r2SCAN meta-GGA predicts that Sc3CuNi2 (space group P4/mmm) has an enthalpy of formation of -0.42 eV/atom.